Q: What does r2SCAN+rVV10 give for Sb-site As in orthorhombic Sb<sub>2</sub>Se<sub>3</sub> (Wyckoff 4c, CN = 5 (Se), d<sub>avg</sub> = 2.84 Å)?
A: The distance from the As atom to its nearest neighbour, Se (charge +2) is 2.39 Å, the displacement of the As atom from the lattice site (charge +2) is 0.43 Å, the distance from the As atom to its nearest neighbour, Se (charge -2) is 2.41 Å and the displacement of the As atom from the lattice site (charge -2) is 0.86 Å.

Task: estimate the HSE result for Cd-site As in cadmoselite (CdSe).
Answer: distance from the As atom to its nearest neighbour, Se (charge +2) 2.48 Å, displacement of the As atom from the lattice site (charge +2) 0.01 Å, distance from the As atom to its nearest neighbour, Se (charge +1) 2.57 Å and displacement of the As atom from the lattice site (charge +1) 0.03 Å

Task: estimate the HSE result for Mo-site As in 2H-MoSe<sub>2</sub> (remark: this charge state isn't settled).
Answer: distance from the As atom to its nearest neighbour, Se (charge -2) 2.52 Å and displacement of the As atom from the lattice site (charge -2) 0.53 Å

Task: estimate the HSE result for As in an interstitial position in 2H-Se<sub>2</sub>W.
Answer: distance from the As atom to its nearest neighbour, Se (charge +2) 2.57 Å, distance from the As atom to its nearest neighbour, Se (charge 0) 2.17 Å and distance from the As atom to its nearest neighbour, Se (charge -1) 2.17 Å